Calculated properties

Within GGA-PBEsol, Co$_{2}$Fe (space group P$\bar{6}$m2, no. 187) ((0001)-plane biaxial strain: +1.2%) is found to have a net magnetic moment μ of 1.6 Bohr magnetons per atom.
Fe$_{4}$Mn$_{3}$LiO$_{12}$ (space group Im$\bar{3}$, no. 204) was studied in PBE+U, where its lattice constant a equals 7.458 angstrom.